DFT results

Si0.5Ge0.5(100)-(2×1) slab with every dimer atom bonded to a single F, etch step F2(g) → F (on a further Ge) + F (on the site's own Ge), with none of the surface's bonds parted (the first reaction of F2 near the Ge-Si dimer bond of (*Ge)2(*SiF)GeF), 1.22 nm² cell by r²SCAN+rVV10 (remark: a structure isn't fully relaxed; its electronic state is in doubt; one random arrangement of the alloy) => zero-point correction to the reaction energy (from the separated reactants to the product) 0.03 eV